Q: What does LAK on r2SCAN geometries give for an O atom (bonded to 4 Ga; 2.63 Å from the defect) at interstitial H (charge +1; as a hydroxyl; nearest metals Ga at 2.4 Å, Ga at 2.5 Å, In at 2.7 Å, Ga at 2.8 Å and Ga at 3.0 Å) in a-InGaO (In:Ga = 1:5) (remark: such values missed their lab check; a learned potential made the glass)?
A: The C_Q (e²qQ/h) of ¹⁷O is -2.55 MHz.

Q: What does PBE0-D3(BJ)//ωB97X-D3(BJ) give for the gas-phase ion-pair formation e⁻ + Zn(SMe)2 → Zn(SMe)⁺ + SMe⁻ + e⁻ (remark: not checked against measurements)?
A: The thermochemical threshold Eth(0 K) is 9.30 eV.

Q: What does rev-vdW-DF2//r2SCAN+rVV10 give for the reaction O-H* + AlCl3 → O-AlCl2* + HCl (first ligand exchange) on amorphous HfO2 with 6.7 OH/nm² (1.19 nm² cell) (remark: not checked against measurements; one patch of a glass that a learned potential made)?
A: The energy of the separated products relative to the separated reactants is -1.48 eV, the reaction energy at the most stable site found, from separated reactants to separated products is -1.75 eV, the reaction energy from separated reactants to adsorbed products, before desorption is -1.94 eV and the desorption energy of the gas-phase product is 0.46 eV.

Q: What does r2SCAN with spin–orbit coupling give for CsCl-type RuGa (remark: not checked against measurements)?
A: The electron-phonon mass enhancement parameter λ is 0.496, the transport lambda from the Eliashberg transport spectral function, 2∫α²_trF(ω)/ω dω is 0.565 and the logarithmic mean phonon energy, ω_log is 14.8 meV.

Task: estimate the r2SCAN+rVV10 with PBEsol's Born charges and ε∞ result for perovskite SrTiO3 with 1 Hf for Ti in 4 formula units ((001) film at +1% biaxial strain, space group P1, pseudocubic axes a ≤ b, single domain at 0 K and fixed strain) (remark: this method missed its lab check; for one orientation of the dopants; the cell is polar, so this may be a frozen ferroelectric's response; omits the quantum motion that keeps real SrTiO3 non-polar).
Answer: smallest eigenvalue of the static dielectric tensor 54.1, middle eigenvalue of ε_static 60.2 and highest principal value of the static permittivity tensor 76.6

Task: estimate the ωB97M-V//ωB97X-D3(BJ) result for the gas-phase ion-pair formation e⁻ + GeCl3(OPh) → GeCl2(OPh)⁺ + Cl⁻ + e⁻ (remark: not checked against measurements).
Answer: thermochemical threshold Eth(0 K) 8.26 eV

Task: estimate the r2SCAN+rVV10 result for the etch step HCl(g) → Cl (on 1 Zr) + H (on 1 O) (HCl splitting its H-Cl bond, starting over Zr and O) on bare (-111) surface of monoclinic ZrO2 (1.33 nm² cell) (remark: not checked against measurements; no saddle was found).
Answer: transition-state energy relative to the initial state of the path 0.00 eV

Q: What does rev-vdW-DF2 give for SiMe2(NMe2)2 adsorbed on bare RuO2(110) (coverage 0.85 per nm², intact) (remark: the same calculation in r2SCAN+rVV10 missed its lab check; at best metastable, as a reacted form is lower in r2SCAN+rVV10)?
A: The electronic adsorption energy ΔE_ads, exothermic negative is -2.04 eV.

Q: What does binary-encounter-Bethe (BEB) theory on Hartree-Fock orbitals with an ωB97M-V threshold give for gaseous TeF2 (name: tellurium difluoride) (remark: not checked against measurements)?
A: The total electron impact ionisation cross-section at 10 eV is 0.132 Å², the total electron impact ionisation cross-section at 12 eV is 0.539 Å², the total electron impact ionisation cross-section at 15 eV is 1.06 Å², the total electron impact ionisation cross-section at 20 eV is 2.00 Å², the total electron impact ionisation cross-section at 30 eV is 3.79 Å² and the total electron impact ionisation cross-section at 50 eV is 5.39 Å².

Q: What does a collision-limit estimate on CCSD(T)//PBE0-D3(BJ) give for the gas-phase reaction MoCl4(NCMe)2 → MoCl4(NCMe) + MeCN (NCMe: acetonitrile) (remark: not checked against measurements; at the collision or kT/h limit)?
A: The log₁₀ of the upper-bound high-pressure-limit rate coefficient in s⁻¹ at 300 °C is 13.1.

Task: estimate the rev-vdW-DF2 result for Al(N(CH3)2)(EtCp) adsorbed on Al/Ni-terminated NiAl(110).
Answer: carbon–nitrogen bond length in the adsorbate 1.48 Å

Task: estimate the r2SCAN+rVV10 result for Si(OEt)4 adsorbed on TiN(111), with a full layer of O in the places of the next N, and H on one O in three (coverage 0.62 per nm², intact) (remark: an idealized termination).
Answer: surface distortion energy 0.13 eV, adsorbate deformation energy 0.16 eV, interaction energy of the strained adsorbate and surface in the distortion/interaction analysis -1.57 eV and ΔEc,nl on adsorption (nonlocal dispersion term) -0.74 eV

Task: estimate the CCSD(T)//ωB97X-D3(BJ) result for the gas-phase dissociative ionization e⁻ + SnH2Br → SnH2 + Br⁺ + 2 e⁻ (remark: not checked against measurements).
Answer: thermochemical threshold Eth(0 K) 13.92 eV

Q: What does PBE0-D3(BJ) on r2SCAN+rVV10 geometries give for the reaction Si-OH + NH3 → Si-NH2 + H2O of one molecule with one Si-OH bond in amorphous SiO2 with one OH group per six Si atoms (Si36O75H6 model) (at one 1.61 Å bond picked as typical, with the attacked Si bonded to 4 O, and the leaving O to 1 H and 1 Si at an angle of 125° to the bond) (remark: the same calculation in r2SCAN+rVV10 missed its lab check on reaction energies; the glass is a bond-switching model)?
A: The reaction energy E_rxn (w.r.t. the isolated molecule and bare glass, by-product outgassed, negative if downhill) is 0.44 eV.

Task: estimate the HSE06-D3(BJ)//r2SCAN+rVV10 result for the reaction Hf-N-H* + SiH2I2 → Hf-N-SiH2I* + HI (next cycle's ligand exchange; following N-H* + HfCl4 → N-HfCl3* + HCl and then N-HfCl3* + NH3 → N-HfCl2(NH2)* + HCl and then N-HfCl2(NH2)* + NH3 → N-HfCl(NH2)2* + HCl and then N-HfCl(NH2)2* + NH3 → N-Hf(NH2)3* + HCl; the grafted Hf is bonded to one N and two NH2 of the surface) on β-Si3N4 (0001) surface with NH2 and NH densities of 6.0 and 6.0 nm⁻², respectively (1.50 nm² cell) (remark: not checked against measurements).
Answer: adsorption energy before reaction (negative if bound) -2.20 eV, energy of the separated products relative to the separated reactants -0.46 eV, reaction energy from separated reactants to adsorbed products, before desorption -2.57 eV and desorption energy of the gas-phase product 2.11 eV

Task: estimate the PBEsol on r2SCAN geometries result for Te_Mo at the unstable stacking fault along the 1/2[11-1] slip path on (112) in Mo (molybdenum) (Im-3m) (remark: not checked against measurements).
Answer: ΔE_seg (site adjacent to the fault plane, nearest position, negative = segregation favored) -1.144 eV